{"compound": "Ag2CaSiS4", "space_group": "I222, orthorhombic", "method": "DFT (PBEsol)", "m_e* [m_e]": 0.27}
{"compound": "ordered LiGaSTe0.25Se0.75", "space_group": "P1, triclinic", "method": "r2SCAN meta-GGA", "m_e* [m_e]": 0.34}
{"compound": "Al2CaSrO5", "space_group": "Cm, monoclinic", "method": "N12", "m_e* [m_e]": 0.48}
{"compound": "Hf3S5Te", "space_group": "R3, rhombohedral", "method": "r2SCAN+D3(BJ)", "m_e* [m_e]": 0.59}
{"compound": "AgBC4P4", "space_group": "P-43m, cubic", "method": "TPSS", "m_e* [m_e]": 1.94}
{"compound": "Al2Ga4PSb4As", "space_group": "P1, triclinic", "method": "DFT (PBEsol)", "m_e* [m_e]": 0.05}
{"compound": "ordered CuIn0.5Al0.5Te2", "space_group": "I-42m, tetragonal", "method": "r2SCAN+SOC", "remark": "doubtful", "m_e* [m_e]": 0.09}
{"compound": "TiSi2C3", "space_group": "Imm2, orthorhombic", "method": "mTASK", "m_e* [m_e]": 0.35}
{"compound": "calcium difluoride (CaF2)", "space_group": "Fm-3m, cubic", "method": "HLE16", "m_e* [m_e]": 3.29}
{"compound": "Lu3ScC3", "space_group": "Cc", "method": "r2SCAN+SOC", "m_e* [m_e]": 0.23}
{"compound": "Cu2GeSSe2", "space_group": "Cmc2_1, orthorhombic", "method": "HSEsol+SOC", "m_e* [m_e]": 0.13}
{"compound": "CsHSe", "space_group": "P2_1/m, monoclinic", "method": "r2SCAN+SOC", "m_e* [m_e]": 0.38}
{"compound": "ordered Cd0.8Zn0.2S0.8Te0.2", "space_group": "C2, monoclinic", "method": "r2SCAN meta-GGA", "m_e* [m_e]": 0.14}
{"compound": "Li2TeF6", "space_group": "P312, trigonal", "method": "WC", "m_e* [m_e]": 1.68}
{"compound": "TaCsAsPO8", "space_group": "Cm, monoclinic", "method": "mTASK", "remark": "doubtful", "m_e* [m_e]": 1.66}
{"compound": "PtHfS3Se", "space_group": "Pm, monoclinic", "system": "2D sheet, 1L", "method": "MS-PBEl", "m_e* [m_e]": 0.39}
{"compound": "Pb4O2SBr2", "space_group": "C2/m", "system": "sheet, 1 layer", "method": "r2SCAN meta-GGA", "m_e* [m_e]": 0.35}
{"compound": "Ga3Al2N3As2", "space_group": "C2, monoclinic", "method": "AK13", "m_e* [m_e]": 0.18}
{"compound": "Zn2SiGeP3Sb", "space_group": "P1", "method": "HISS", "remark": "doubtful", "m_e* [m_e]": 0.45}
{"compound": "Ga3AlIn2P4As2", "space_group": "C2, monoclinic", "method": "r2SCAN+SOC", "m_e* [m_e]": 0.11}
{"compound": "ordered Rb0.5K2.5P", "space_group": "P3m1, trigonal", "method": "r2SCAN meta-GGA", "m_e* [m_e]": 0.18}
{"compound": "Hg3ZnTe4", "space_group": "I-42m", "method": "HSE06 hybrid DFT", "m_e* [m_e]": 0.03}
{"compound": "ordered Cd0.4Zn0.6S0.4Se0.6", "space_group": "R3m, rhombohedral", "method": "DFT-LDA", "m_e* [m_e]": 0.07}
{"compound": "Cs2MgZnAg2S4", "space_group": "C222", "method": "r2SCAN-L", "m_e* [m_e]": 0.42}